Calculated properties

Calculations on the second transition state in the aqueous oxidation of the Si-H bond of SiF3-H by peracetic acid (3 further explicit waters, etchant at 1 mol/L, multistep oxidation; at this point: H-O forms, Si-H breaks, O-O breaks and H transfer) with ωB97M-V/SMD//B3LYP-D4 (remark: probably too high, as this functional overestimates saddles with a long O-O bond) yield a Wiberg bond index (WBI) for the Si-H bond to the departing group of 0.51, an IAO charge on the central Si atom of 1.89 e and an IAO charge on the leaving H of -0.15 e.
With r²SCAN, we obtain for a Ga monovacancy neighboring Al replacing Ga in InGaZnO4 (P2/m, no. 10) (row-ordered Ga/Zn, charge state -3) (remark: such values missed their lab check, which had only other elements) an initial-state ΔBE(Zn 2p) vs. defect-free crystal (single atom at r = 2.5 Å from defect center) of -1.26 eV, an initial-state ΔBE(Zn 2p) vs. defect-free crystal (single atom at r = 2.8 Å from defect center) of -1.15 eV, an initial-state ΔBE(Ga 2p) vs. defect-free crystal (single atom at r = 3.4 Å from defect center) of -1.38 eV, an initial-state ΔBE(Ga 2p) vs. defect-free crystal (single atom at r = 3.5 Å from defect center) of -0.94 eV, an initial-state ΔBE(Zn 2p) vs. defect-free crystal (single atom at r = 4.2 Å from defect center) of -1.28 eV and an initial-state ΔBE(Zn 2p) vs. defect-free crystal (single atom at r = 4.3 Å from defect center) of -0.67 eV.